AM05 run on CdSbO2I (P21/m) finished: electron effective mass = 0.43 mₑ
HSE06 run on Al3As2Sb (I-4m2), (001) in-plane biaxial strain of -4.5% finished: theoretical bandgap energy = 1.31 eV